Formula, System, Theory, Remark, "Transition-state energy, ETS, with the bare neutral dangling bond and NH3 in the gas phase as the energy zero [eV]"
SiO2/Si(110), "Si dangling bond (backed by three Si, a centre of the Pb family) near the interface, 0.9 Å into the Si from interface 1, total charge 0, reaction: Si• + NH3 → Si-NH2 + H", r2SCAN meta-GGA, "one path at one site in one model; the bonds that change differ from those named; the released atom ends up bonded, not free; not checked against measurements", 0.66